Computed values

crystal, case, functional, remark, adsorption free energy in the harmonic approximation at 200 °C and 10 Pa [eV], adsorption free energy in the harmonic approximation at 300 °C and 10 Pa [eV], adsorption free energy in the harmonic approximation at 400 °C and 10 Pa [eV]
MoCl5 bound to the (001) face of β-Mo2N terminated by both molybdenum and nitrogen, -, RPBE//rev-vdW-DF2, the same calculation in rev-vdW-DF2 missed its lab check on binding energies, -3.18, -2.87, -2.56
Al(C2H5)2(EtCp) adsorbed on Al-terminated RuAl(100), -, optB88-vdW//rev-vdW-DF2, the same calculation in rev-vdW-DF2 missed its lab check on binding energies, -0.31, 0.02, 0.35
MoOF adsorbed on the Mo(111) surface, -, optB88-vdW//rev-vdW-DF2, the same calculation in rev-vdW-DF2 missed its lab check on binding energies, -4.99, -4.69, -4.40
HCHO adsorbed on Co/Si-terminated CoSi2(110), -, RPBE//rev-vdW-DF2, the same calculation in rev-vdW-DF2 missed its lab check on binding energies, -0.01, 0.24, 0.50
Al(CH3CH(CH2)CH3)2Cl adsorbed on the Al/Ir-terminated IrAl(110) surface, -, rev-vdW-DF2, this method missed its lab check on binding energies; an adsorbate has partly split, -0.85, -0.54, -0.23
Ni(iPr-amd)2 adsorbed on Ni-terminated δ-Ni2Si(100) (axes b < a < c), "iPr-amd: N,N'-diisopropylacetamidinate", r²SCAN+rVV10//rev-vdW-DF2, the same calculation in rev-vdW-DF2 missed its lab check on binding energies, -1.87, -1.50, -1.14
adsorbed CH3C(CH2)NH2 on Si-terminated NiSi2(111), -, optB88-vdW//rev-vdW-DF2, the same calculation in rev-vdW-DF2 missed its lab check on binding energies, 0.15, 0.41, 0.67
adsorbed SiClI3 on Si-terminated NbSi2(10-12), -, r²SCAN+rVV10//rev-vdW-DF2, the same calculation in rev-vdW-DF2 missed its lab check on binding energies, 0.54, 0.81, 1.08